Simulation summary

| crystal | space group | case | functional | remark | CBM effective mass [m0] |
|---|---|---|---|---|---|
| C₁₁H₂₄Cl₆Al₂Te₂ | P-1, #2 | - | rVV10 | doubtful | 4.45 |
| WCl6 | R-3 | at 6 GPa | rev-vdW-DF2 | - | 0.90 |
| Cd₄HfSiO₈ | P2/m, #10 | - | LAK | - | 0.26 |
| Li₂BaPH | Cmcm, #63 | - | r2SCAN meta-GGA | - | 0.43 |
| SrCF | C2/m | - | r2SCAN meta-GGA | - | 0.87 |
| C₄H₁₆B₅NO₁₁ | P1, #1 | (001) plane strained biaxially by -1.5% | PBEsol+D3 | - | 0.73 |
| Ga₂S₂Te | I4₁md, #109 | (110) plane strained biaxially by -1% | DFT (PBEsol) | - | 0.36 |
| AlBiO₃ | C2/m, #12 | with the lattice vectors of ScBiO₃ | N12 | - | 0.85 |
| C10H12O8 | P-1 | at 6 GPa | MGGAC | - | 3.69 |
| chlorogermane (GeH₃Cl) | Cmc2₁, #36 | P = 1 GPa | r²SCAN+D3(BJ) | - | 0.52 |
| Sr₂Se₃ | P-1, #2 | - | DFT (PBEsol) | - | 0.30 |
| Ge₆SSe₃Te₂ | P3m1, #156 | (0001) plane strained biaxially by +1% | DFT (PBEsol) | doubtful: the gap is so narrow that the bands may be inverted | 0.12 |
| Ag3PS4 | I-42m | - | TASK | - | 0.30 |
| C8H4As2 | P21/c | at 4 GPa | optB88-vdW | doubtful | 0.33 |
| Mg₄SnO₅ | I4, #79 | - | vdW-DF-cx | - | 0.72 |
| C₁₈H₁₆S₂ | P2₁/c, #14 | P = 1.5 GPa | HSEsol | - | 2.37 |
| Ca₃GeO₅ | P-43m, #215 | - | r2SCAN meta-GGA | - | 0.43 |
| CuAgSb₂Se₄ | Pmn2₁, #31 | - | PBEsol+U | - | 0.25 |
| Mg₃WO₆ | R3, #146 | - | r2SCAN meta-GGA | - | 2.31 |
| Cs₂AuBi | Cmcm, #63 | - | TASK | - | 0.71 |
| C22H24S2 | P-1 | at 1.5 GPa | HSE06+D3 | doubtful | 4.44 |
| Mg2SiGeO6 | P1 | +0.75% uniaxial strain along [001] | DFT (PBEsol) | doubtful: it relaxed to a cell whose proportions differ from the given one's by over 8% | 0.38 |
| C12H28NiP2Se4 | P21/c | at 1.5 GPa | r2SCAN meta-GGA | - | 2.39 |
| C₁₀H₈N₂O₂S | P-1, #2 | - | mBEEF | doubtful | 4.43 |
| Cu₂NbVO₆ | R3, #146 | -4.5% [0001] uniaxial strain, lateral dimensions fixed | r2SCAN meta-GGA | doubtful | 2.07 |
| C4H10F4SiS2 | P21/c | on the lattice of C4H10F4GeS2 | r²SCAN+rVV10+SOC | - | 1.29 |
| Y₂HfO₅ | Cmcm, #63 | (001) plane strained biaxially by +1.2% | r2SCAN meta-GGA | - | 0.54 |
| Bi₂YS₄Cl | C2/m, #12 | with the lattice vectors of Bi₂InS₄Cl | vdW-DF3-opt1 | - | 0.24 |
| ordered SnSe₀.₅Te₀.₅ | Cm, #8 | with the lattice vectors of Pb₂SeTe | HSE06 hybrid DFT | - | 0.21 |
| C₈H₁₄O₄ | P1, #1 | P = 2 GPa | r²SCAN+D3(BJ) | doubtful | 6.79 |
| CsY₂TlTe₄ | P-6m2, #187 | (0001) plane strained biaxially by -1.2% | HSE06 hybrid DFT | - | 0.51 |
| C₃H₁₂AlN | R3m, #160 | - | DFT-LDA | doubtful | 1.90 |